Simulation summary

hexagonal LaRh3ZnSi [P-6m2]; r2SCAN; energy relative to the most stable decomposition products 10 meV per atom; N(E_F) 0.53 per eV per atom
tetragonal LiZn2AlTe4 [I-42m]; r2SCAN+rVV10; energy relative to the most stable decomposition products 8 meV per atom
monoclinic NiFeO(AsO4) [C2/c]; r2SCAN+U; energy relative to the most stable decomposition products 26 meV per atom
ThHfBr8 [C2]; r2SCAN+rVV10; energy relative to the most stable decomposition products 73 meV per atom; energy of cohesion 4.19 eV atom⁻¹